First-principles data

With r2SCAN+U, we obtain for FeSrTeO₆ in C2 a shear modulus of 45 GPa and an elastic modulus of 117 GPa.

Calculations on Sr2Pt6Al in C2/m with r2SCAN+rVV10 yield a shear modulus of 57 GPa and an elastic modulus of 151 GPa.

Calculations on zircon-type VGdO₄ with r²SCAN yield a shear modulus of 49 GPa and an elastic modulus of 130 GPa.

With r²SCAN, we obtain for AlTiAu₂ in Fm3̄m a shear modulus of 28 GPa and an elastic modulus of 81 GPa.

With r²SCAN, we obtain for SnLa₂O₅ in Pnma a shear modulus of 52 GPa and an elastic modulus of 138 GPa.

With r2SCAN+rVV10, we obtain for Sn₈Te₇S in R3m a shear modulus of 24 GPa and an elastic modulus of 59 GPa.

Calculations on Mg2C in Fm-3m with r²SCAN yield a shear modulus of 89 GPa and an elastic modulus of 205 GPa.

Calculations on Na₂SiOS₂ in Cmc2₁ with r²SCAN yield a shear modulus of 17 GPa and an elastic modulus of 44 GPa.